Computed values

crystal  space group  case  functional  remark  average electron effective mass [m_0]
InGaSe2  P-3m1  -  r2SCAN+rVV10  -  0.13
YGaAlN3  Cm  -  DFT (PBE)  -  0.69
GaVC2  P6_3mc, no. 186  -  WC  -  0.64
3R-moly disulfide  R3m, no. 160  ultrathin sheet, 1L  DFT-LDA  -  0.46
3R-molybdenum(IV) selenide  -  ultrathin sheet, 1L  PBE+D3(BJ)  doubtful  0.58
3R-WS2  R3m  sheet, 2 layers  r2SCAN+rVV10  doubtful  0.63
Sc4AlInN6  Cmmm, no. 65  -  DFT (PBEsol)  doubtful  0.25
WSSe  P-3m1, no. 164  ultrathin sheet, 2-layer  GLLB-SC  -  0.60
ordered AlAs0.75P0.25  P-43m, no. 215  -  WC  -  0.37
HfZrBr7Cl  P1, no. 1  -  PBE+D3(BJ)  doubtful  4.75
InAl4P3As2  R3m, no. 160  -  DFT (PBE)  -  0.35
SrFI  P4/nmm, no. 129  ultrathin sheet, 2-layer  r2SCAN+D4+SOC  -  0.41
TiSn2S6  C2/m, no. 12  ultrathin sheet, 2-layer  PBE+D3(BJ)  -  1.02
Ba3SrSc2Nb2O12  P4mm, no. 99  -  DFT (PBE)  doubtful  0.45
BiSb3SSe5  Cm  -  PBE+D3  doubtful: the gap is so narrow that the bands may be inverted  0.14
1T-stannic sulfide  -  ultrathin sheet, 2-layer  PBE+D3(BJ)  doubtful: differences from other cells or methods may come from unequal k-meshes, smearings or other settings  0.39
GeBiSbTe4  R3m, no. 160  -  r2SCAN+rVV10  -  0.11
ordered GeS0.5Se0.5  P2_1/m, no. 11  ultrathin sheet, 1L  DFT-LDA  -  0.27
Ga4Sc2AlInO12  P1, no. 1  -  r2SCAN meta-GGA  -  0.34
BiSbSn2O7  Imma, no. 74  -  LAK  -  0.41
Ag3In2BiO6  C2/m, no. 12  -  DFT (PBE)  -  0.89
Cs2LiGaCl6  R-3m  -  r2SCAN+D3(BJ)  -  0.87
3R-MoSSe  R3m, no. 160  -  DFT-LDA  -  0.58
Al6AsP5  P31m, no. 157  -  RPBE  -  0.33